Formula, Symmetry, Functional, Remark, Result
cubic LiBr(100) grown on tetragonal AgYTe₂(100), -, r2SCAN+rVV10, -, ideal work of separation (W_sep) 0.154 J m⁻²; d_min (film–substrate) 3.23 angstrom; interface dipole potential 0.178 eV
cubic LiZn(100)/tetragonal ZnF₂(100) interface, -, r2SCAN+rVV10 with HSE06 band edges, this method failed a lab check: a barrier's change between two metals on one substrate, electron injection barrier 0.309 eV; hole injection barrier 5.84 eV
Er3Si5 on Si(111), -, r²SCAN, -, interfacial energy per unit area (γ_int) 0.359 J m⁻²
Os(0001) bonded to rock salt-type TaC(110), -, r2SCAN+rVV10, -, contact angle θ 63.2 degrees; interface distance d_int 2.09 angstrom
"hexagonal VB₂(10-11) grown on cubic LaPd₃(111), coincidence cell 2", -, r2SCAN+rVV10, -, ideal work of separation (W_sep) 2.55 J m⁻²; d_min (film–substrate) 2.13 angstrom; interfacial contact potential 1.06 eV
rhombohedral Ni₃S₂(01-12)/monoclinic HgCdO₂(11-1) interface, -, r2SCAN+rVV10 with HSE06 band edges, this method failed a lab check: a barrier's change between two metals on one substrate, electron injection barrier -0.189 eV; hole injection barrier 2.04 eV
"F-43m CuCl(110) on I-42d CuAlS2(101), fit 2", -, r2SCAN+rVV10 with HSE06 band edges, -, Ev(CuCl) - Ev(CuAlS₂) 0.419 eV; Ec(CuCl) - Ec(CuAlS₂) -0.353 eV
HoCoNi₂Be₂, Cmmm, r²SCAN, the crystal is unstable, energy released on reaction with solid magnesium 0.22 eV per Mg atom
cubic SiGe(110) grown on monoclinic Cu₂GeSe₃(010), -, r2SCAN+rVV10, -, ideal work of separation (W_sep) 1.99 J m⁻²; d_min (film–substrate) 2.32 angstrom; interface dipole potential -0.0601 eV
Pna21 LiB3O5(100) on F-43m CuI(110), -, r2SCAN+rVV10, -, ideal work of separation (W_sep) 0.255 J m⁻²; d_min (film–substrate) 2.03 angstrom; interface dipole potential -1.05 eV
film of rock-salt NaI(100) on cubic InSb(110), -, r2SCAN+rVV10 with HSE06 band edges, -, Ev(NaI) - Ev(InSb) -2.10 eV; Ec(NaI) - Ec(InSb) 2.16 eV
cubic HfN(100) grown on cubic TiC(100), -, r2SCAN+rVV10, -, ideal work of separation (W_sep) 4.72 J m⁻²; d_min (film–substrate) 2.18 angstrom; interfacial contact potential -2.14 eV